{"formula": "Sn2Si5Ge7", "sg": "Imm2", "case": "Imm2 order with 43% unlike pairs", "xc": "DFT (r2SCAN)", "configurational energy relative to the ordered Imm2 structure containing 29% unlike pairs [meV per atom]": 0.962}
{"formula": "In7P5As2", "sg": "Imm2", "case": "Imm2 order with 48% unlike pairs", "xc": "PBE+D3", "configurational energy relative to the ordered Imm2 structure containing 29% unlike pairs [meV per atom]": -0.624}